First-principles data

* RbAg2AsS4 in I-42m: r²SCAN+rVV10 hole mass (in the ab plane) 0.56 m_e, hole mass (along c) 0.80 m_e
* AgNi6S8 in R-3: r2SCAN log moment slope with log volume 1.81, hydrostatic bulk modulus 54.9 GPa
* C16H14BN6Tl in P21: r²SCAN+rVV10 elastic constant (C44) 4.7 GPa, elastic constant (C55) 7.5 GPa, elastic constant (C66) 7.3 GPa, elastic constant (C15) 0.6 GPa, elastic constant (C25) -2.2 GPa, elastic constant (C35) -0.4 GPa
* CsRuRhP2 in I-4m2: r2SCAN formation energy -0.9 eV/atom